## YPtAu2 [I4/mmm], (100) surface, 8.1 Å film
DFT-PBEsol results
surface energy per unit area: 1.57 J m-2